{"formula": "Pt7Ni", "sg": "Fm-3m", "xc": "PBEsol+SOC", "DOS within ~0.2 eV of E_F [states/eV per atom]": 1.611, "maximum local spin moment [Bohr magnetons]": 0.777, "maximum magnitude of the site-projected orbital moment [Bohr magnetons]": 0.052}
{"formula": "Ga2BSb3", "sg": "P3m1", "xc": "DFT-LDA", "DOS within ~0.2 eV of E_F [states/eV per atom]": 0.041}
{"formula": "β-Nb2N", "sg": "P-31m", "xc": "LAK", "DOS within ~0.2 eV of E_F [states/eV per atom]": 0.378}
{"formula": "Pd2In3", "sg": "P-3m1", "case": "under biaxial strain of -0.8% in the (0001) plane", "xc": "HSE06 hybrid DFT", "DOS within ~0.2 eV of E_F [states/eV per atom]": 0.234}
{"formula": "V2MoN3", "sg": "R32", "case": "at the lattice parameters of Ta2MoN3", "xc": "r2SCAN meta-GGA", "DOS within ~0.2 eV of E_F [states/eV per atom]": 0.513}
{"formula": "Pd6InSb", "sg": "P-6m2", "xc": "M06-SX", "DOS within ~0.2 eV of E_F [states/eV per atom]": 0.240}
{"formula": "CoIr7", "sg": "Fm-3m", "xc": "HSE06 hybrid DFT", "DOS within ~0.2 eV of E_F [states/eV per atom]": 0.561, "spin polarization around the Fermi energy [%]": -7.51, "maximum local spin moment [Bohr magnetons]": 2.428}
{"formula": "CoGe", "sg": "Pnma", "case": "-3% (010) biaxial strain, out-of-plane dimension fixed", "xc": "DFT-LDA", "DOS within ~0.2 eV of E_F [states/eV per atom]": 0.776}
{"formula": "LaHfPt2Ge2", "sg": "P-3m1", "xc": "DFT-LDA", "DOS within ~0.2 eV of E_F [states/eV per atom]": 0.466}
{"formula": "ordered Zr0.25Ti0.75Zn", "sg": "P4mm", "xc": "WC", "DOS within ~0.2 eV of E_F [states/eV per atom]": 0.819}
{"formula": "MgLaGe2", "sg": "P4/mmm", "case": "at the lattice parameters of MgLaSn2", "xc": "DFT-LDA", "DOS within ~0.2 eV of E_F [states/eV per atom]": 0.600, "average Fermi velocity [10⁵ m/s]": 6.275}
{"formula": "WMo2", "sg": "P4/nmm", "case": "on the lattice of TaMo2", "xc": "r2SCAN meta-GGA", "DOS within ~0.2 eV of E_F [states/eV per atom]": 0.512, "direction-averaged Drude plasma frequency [eV]": 7.413, "intraband plasma energy for polarisation parallel to the basal plane [eV]": 7.489, "Drude plasma frequency for light polarized along c [eV]": 7.260, "(ρλ)_avg over directions [10⁻¹⁶ Ω m²]": 7.791, "product of resistivity and electron mean free path in the ab plane [10⁻¹⁶ Ω m²]": 7.759}
{"formula": "WPt", "sg": "Pmma", "xc": "DFT (PBEsol)", "remark": "doubtful: the average over energy may be far from the value at the Fermi level itself, and can even change the other way", "DOS within ~0.2 eV of E_F [states/eV per atom]": 0.651}
{"formula": "TiCrN", "sg": "P4/nmm", "xc": "DFT (PBEsol)", "DOS within ~0.2 eV of E_F [states/eV per atom]": 0.608, "Voigt–Reuss–Hill shear modulus [GPa]": 165.4, "Young's modulus (Voigt–Reuss–Hill average) [GPa]": 414.1, "elastic constant C11 [GPa]": 503.8, "elastic constant C12 [GPa]": 166.7, "elastic constant C13 [GPa]": 162.2}
{"formula": "Sr5In", "sg": "R32", "xc": "HSE06 hybrid DFT", "remark": "doubtful: the average over energy may be far from the value at the Fermi level itself, and can even change the other way", "DOS within ~0.2 eV of E_F [states/eV per atom]": 0.998}
{"formula": "Hf3Se2", "sg": "I4/mmm", "case": "uniaxially strained by +1% along [110]", "xc": "r²SCAN-L", "DOS within ~0.2 eV of E_F [states/eV per atom]": 0.313}
{"formula": "ScHf4Cu", "sg": "P4/mmm", "xc": "vdW-DF2", "DOS within ~0.2 eV of E_F [states/eV per atom]": 1.087}
{"formula": "Tl2VF6", "sg": "Fm-3m", "case": "uniaxially strained by -0.8% along [111]", "xc": "DFT (PBEsol)", "remark": "doubtful: the average over energy may be far from the value at the Fermi level itself, and can even change the other way", "DOS within ~0.2 eV of E_F [states/eV per atom]": 0.870}
{"formula": "MgAgAl4", "sg": "C2/m", "xc": "r2SCAN meta-GGA", "DOS within ~0.2 eV of E_F [states/eV per atom]": 0.347}
{"formula": "Y4AsP2Te", "sg": "Cmmm", "xc": "HSE06 hybrid DFT", "DOS within ~0.2 eV of E_F [states/eV per atom]": 0.209, "Voigt–Reuss–Hill shear modulus [GPa]": 56.77, "Young's modulus (Voigt–Reuss–Hill average) [GPa]": 138.6, "isotropic Poisson ratio (VRH)": 0.221, "v_L (polycrystal) [km s⁻¹]": 5.507, "polycrystalline transverse sound velocity [km s⁻¹]": 3.297}
{"formula": "HfZr2Pt3Zn3", "sg": "Amm2", "xc": "DFT-LDA", "DOS within ~0.2 eV of E_F [states/eV per atom]": 0.629}
{"formula": "Cr2MoVN4", "sg": "P3m1", "case": "under biaxial strain of +2.4% in the (0001) plane", "xc": "DFT-LDA", "DOS within ~0.2 eV of E_F [states/eV per atom]": 0.559, "ΔE vs. the undeformed cell [meV per atom]": 21.59, "average in-plane stress (tensile positive) [GPa]": 16.93}
{"formula": "Nb2Pd", "sg": "I4/mcm", "case": "under biaxial strain of -2.4% in the (001) plane", "xc": "MS2", "DOS within ~0.2 eV of E_F [states/eV per atom]": 1.105}
{"formula": "Ta8Pd", "sg": "I4/mmm", "case": "pressure: 3 GPa", "xc": "HSE06 hybrid DFT", "DOS within ~0.2 eV of E_F [states/eV per atom]": 0.553}
{"formula": "VRu2Zn", "sg": "P4/mmm", "case": "-1.5% strain along [110], no Poisson relaxation", "xc": "vdW-DF-cx", "DOS within ~0.2 eV of E_F [states/eV per atom]": 0.667, "average Fermi velocity [10⁵ m/s]": 3.592, "ΔE vs. the undeformed cell [meV per atom]": 4.099, "uniaxial stress (tension positive) [GPa]": -6.484}
{"formula": "CaIrGaAl", "sg": "R3m", "xc": "HSE06 hybrid DFT", "DOS within ~0.2 eV of E_F [states/eV per atom]": 0.304, "average Fermi velocity [10⁵ m/s]": 7.211}
{"formula": "HfCu4ZnAl2", "sg": "P4/mmm", "xc": "r²SCAN+SOC", "DOS within ~0.2 eV of E_F [states/eV per atom]": 0.301}
{"formula": "Cd2SeTe", "sg": "R-3m", "xc": "r2SCAN meta-GGA", "DOS within ~0.2 eV of E_F [states/eV per atom]": 0.233}
{"formula": "Zr3Sb", "sg": "Pm-3m", "case": "at the lattice parameters of Ti3Sb", "xc": "r2SCAN meta-GGA", "DOS within ~0.2 eV of E_F [states/eV per atom]": 1.179, "average Fermi velocity [10⁵ m/s]": 3.958, "direction-averaged Drude plasma frequency [eV]": 6.037, "(ρλ)_avg over directions [10⁻¹⁶ Ω m²]": 6.636}
{"formula": "Mg4IrPtIn2", "sg": "P-6m2", "xc": "r2SCAN meta-GGA", "DOS within ~0.2 eV of E_F [states/eV per atom]": 0.497}
{"formula": "Pt3TeS2Se3", "sg": "Cm", "case": "uniaxially strained by -1% along [010]", "xc": "HSE06+D3(BJ)", "DOS within ~0.2 eV of E_F [states/eV per atom]": 0.118, "ΔE vs. the undeformed cell [meV per atom]": 0.923, "uniaxial stress (tension positive) [GPa]": -1.526}
{"formula": "Co2GaGe2", "sg": "P-3m1", "xc": "BLYP", "DOS within ~0.2 eV of E_F [states/eV per atom]": 0.391}